Simulation summary

Within DFT-PBEsol, Cu4Cd2SiGeSe4Te4 (P1) is found to have a mixing enthalpy with respect to C2 Cu2CdSiSe2Te2 and C2 Cu2CdGeSe2Te2 of 0.861 meV atom⁻¹.